Simulation summary

Calculations on an O atom (neighbours In at 2.07 Å (which has 5 O), In at 2.19 Å (5 O), In at 2.29 Å (5 O), In at 2.43 Å (6 O); 3.05 Å from the defect) at an O vacancy holding one H (charge -1; as H on metal; the missing O was bonded to 4 In; nearest metals In at 1.7 Å, In at 1.9 Å, In at 2.2 Å, In at 3.1 Å and In at 3.7 Å) in amorphous mixed oxide of indium, gallium and zinc in the atomic proportions 10:1:1 with HSE06 ΔSCF on r2SCAN geometries (remark: not checked against measurements; a learned potential made the glass; it may ionize in a larger cell; metals trap two of the electrons, and in HSE06 such forms are almost never as stable as charge +1; without the cell's charged background, about 0.2 eV higher per unit of positive charge) yield an O 1s chemical shift in binding energy, referenced to the average of all O sites in the defect-free film of 0.13 eV.